r²SCAN+rVV10 predicts that MgGaS2Cl (space group No. 164) has a volume of 21.1 Å^3/atom.
r2SCAN gives the (10-2) surface of Ti3BN (space group P21/m) a vacuum work function of 3.69 eV.
r2SCAN gives Ba4Sr5Mn8TiO27 (space group No. 160) a ferromagnetic stabilization energy relative to the lowest competing magnetic order of -126.1 meV per magnetic atom.
r2SCAN gives CaBeO2 (space group No. 63) a ρ_calc of 2.44 g/cm³ and a cohesive energy (E_coh) of 5.90 eV/atom.
HSE06 predicts that WO3 (space group No. 113) has a calculated Eg^dir of 3.37 eV. When WO3 (P21/c) is measured, the smallest direct gap is 3.5 eV (direct optical gap, photoelectrochemical).
the study of a defect (r²SCAN+rVV10, against HSE06's band edges) gives a H interstitial defect in Hg3Si4O8 (space group No. 166) a mid-gap defect formation energy in the most favourable chemical-potential limit of 1.05 eV.
r²SCAN+D4 predicts that the (0001) surface of Y2Cu2O2(OH)SeS (space group R3m) has an E_surf of 0.24 J/m2.
r2SCAN predicts that the (10-1) surface of SnIrBr5 (space group P21) has an ionization energy of 6.43 eV.